DFT results

formula  space group  case  theory  remark  result
CsCl-type YbPd  -  neutral missing Pd atom (v$_{Pd}$), 32 atoms per supercell  r2SCAN meta-GGA  doubtful: the average over energy may be far from the value at the Fermi level itself, and can even change the other way  D(E) averaged from about 0.4 eV below to about 0.4 eV above E$_{F}$ 8.727 states/eV per atom
Ca$_{2}$Pt$_{4}$AgGa$_{3}$  P-4m2  Zn dopant on a Ga site (Zn$_{Ga}$) (5-fold site), on 1 of 12 sublattice sites  HSE06 hybrid DFT  -  D(E) averaged from about 0.4 eV below to about 0.4 eV above E$_{F}$ 0.298 states/eV per atom
TiPdAu$_{6}$  C2/m  Cd dopant on a Pd site (Cd$_{Pd}$), on 1 of 4 sublattice sites  HISS  -  D(E) averaged from about 0.4 eV below to about 0.4 eV above E$_{F}$ 0.362 states/eV per atom
Y3Ni6Al2  Im-3m  Zr substituting for Y, 1 in 12  DFT (PBEsol)  -  D(E) averaged from about 0.4 eV below to about 0.4 eV above E$_{F}$ 0.685 states/eV per atom
Sr2NiZn3Ga4  C222  Pb substituting for Ga (site 1 of 3), 1 in 12  r²SCAN+SOC  -  D(E) averaged from about 0.4 eV below to about 0.4 eV above E$_{F}$ 0.447 states/eV per atom
Mg$_{6}$InGa$_{5}$  C2/m  -  r²SCAN+D3(BJ)  -  D(E) averaged from about 0.4 eV below to about 0.4 eV above E$_{F}$ 0.316 states/eV per atom
Cu$_{2}$Sn$_{2}$AsP$_{2}$Sb  C2  -  r2SCAN meta-GGA  -  D(E) averaged from about 0.4 eV below to about 0.4 eV above E$_{F}$ 0.408 states/eV per atom; energy of mixing ΔE$_{mix}$ (reference states: Cu$_{2}$Sn$_{2}$P$_{3}$Sb and Cu$_{2}$Sn$_{2}$As$_{3}$Sb, both in space group C2) -0.377 meV per atom
LiSr3IrO6  R-3c  Co substituting for Ir, 1 in 4  DFT (PBEsol)  -  D(E) averaged from about 0.4 eV below to about 0.4 eV above E$_{F}$ 0.373 states/eV per atom; near-E$_{F}$ spin polarization -54.50 %; net magnetic moment of the simulation cell (spin only) 7.997 μ_B; largest on-site spin moment 1.043 μ_B
Ta$_{4}$BiS$_{7}$  R-3m  distant dopant pair  optB88-vdW  -  D(E) averaged from about 0.4 eV below to about 0.4 eV above E$_{F}$ 0.511 states/eV per atom
RhPt$_{3}$  P4/mmm  with +2.4% equibiaxial strain applied parallel to (001)  rev-vdW-DF2  -  D(E) averaged from about 0.4 eV below to about 0.4 eV above E$_{F}$ 1.581 states/eV per atom
ScTi$_{2}$InC  P4/mmm  -  HSE06 hybrid DFT  -  D(E) averaged from about 0.4 eV below to about 0.4 eV above E$_{F}$ 0.484 states/eV per atom
Co3Pd  P4/mmm  neutral Co-on-Pd antisite, 32-atom cell  DFT (PBEsol)  -  D(E) averaged from about 0.4 eV below to about 0.4 eV above E$_{F}$ 1.103 states/eV per atom; near-E$_{F}$ spin polarization -66.16 %; net magnetic moment of the simulation cell (spin only) 44.96 μ_B; largest on-site spin moment 1.798 μ_B
Sr$_{3}$Zn$_{2}$Al$_{7}$  C2/m  neutral missing Sr atom (v$_{Sr}$) (16-fold site), 36 atoms per supercell  optPBE-vdW  -  D(E) averaged from about 0.4 eV below to about 0.4 eV above E$_{F}$ 0.385 states/eV per atom
LaY$_{3}$Ni$_{8}$  Cm  neutral missing Ni atom (v$_{Ni}$) (site 1 of 4), 36 atoms per supercell  r²SCAN+rVV10  -  D(E) averaged from about 0.4 eV below to about 0.4 eV above E$_{F}$ 0.663 states/eV per atom
Heusler MnCo$_{2}$Sn  -  Bi dopant on a Mn site (Bi$_{Mn}$), on 1 of 8 sublattice sites  BEEF-vdW  -  D(E) averaged from about 0.4 eV below to about 0.4 eV above E$_{F}$ 0.389 states/eV per atom; near-E$_{F}$ spin polarization 43.79 %; net magnetic moment of the simulation cell (spin only) 38.1 μ_B; largest on-site spin moment 3.299 μ_B
Ba$_{2}$ScPd$_{4}$Sb$_{3}$  P-4m2  Bi dopant on a Sb site (Bi$_{Sb}$) (5-fold site), 6.67% Bi-doped  DFT (PBEsol)  -  D(E) averaged from about 0.4 eV below to about 0.4 eV above E$_{F}$ 0.553 states/eV per atom